Simulation summary

- AuK₅P₂ (R-3m, rhombohedral), (11-20) face, 5.6 Å film: PET-OMat-S (machine-learned potential) surface energy γ 0.21 J/m2
- MgSc2In (Pmmm), (110) surface, 5.2 Å film: r²SCAN+SOC surface energy γ 1.15 J/m2
- Hg₅SeTe₄ (Cm, monoclinic), (010) face, 6.8 Å film: SevenNet-0+D3(BJ) (machine-learned potential) surface energy γ 0.26 J/m2
- W₅Ta₄Ti (P4/mmm, tetragonal), (101) face, 9.4 Å film: EAM (force field) surface energy γ 2.57 J/m2
- ZnRh₃W₂ (P4/mmm, tetragonal), (110) face, 3.9 Å film: HSE06 (remark: doubtful: it includes the strain energy of another functional's geometry) surface energy γ 2.79 J/m2
- Na2Li2CaBi2 (R-3m), (11-20) surface, 9.9 Å film: GGA-PBEsol surface energy γ 0.47 J/m2
- Cd₃MgS₃Se (P3m1, trigonal), (11-20) face, 4.1 Å film: HSE06 surface energy γ 0.33 J/m2
- ZnAu₂Ca₂ (P4/mbm, tetragonal), (100) face, 11.0 Å film: r²SCAN surface energy γ 0.78 J/m2
- InTi₄SiC₂ (P-6m2, hexagonal), (11-20) face, 4.6 Å film: GGA-PBEsol surface energy γ 2.50 J/m2
- AlYN₂ (Pna2₁, orthorhombic), (010) face, 10.5 Å film: r²SCAN surface energy γ 1.56 J/m2
- Y6RuRh5 (Cmmm), (010) surface, 7.2 Å film: SOGGA (remark: doubtful: it includes the strain energy of another functional's geometry) surface energy γ 1.60 J/m2
- NbTa₃P₄ (Imm2, orthorhombic), (100) face, 8.2 Å film: GGA-PBEsol surface energy γ 2.78 J/m2